First-principles data

Crystal	Case	Theory	Remark	Result
AlCl2 + NiCl2 → AlCl3 + NiCl reaction with all species adsorbed on Al-terminated Ni2Al3(10-11)	-	RPBE//rev-vdW-DF2	this method puts whole depositions too far uphill	ΔE<sub>r</sub> (each adsorbed species calculated separately) -0.27 eV
TMSDMA on bare TaC(100)	0.78 intact molecules per nm²	r²SCAN+rVV10	-	deformation energy of the surface 0.13 eV; energy cost of distorting the adsorbate from its free geometry to its adsorbed geometry 0.37 eV; interaction energy of adsorbate and substrate frozen in their adsorbed geometries -1.82 eV; E<sub>ads</sub>,nl (nonlocal dispersion part of the adsorption energy) -0.72 eV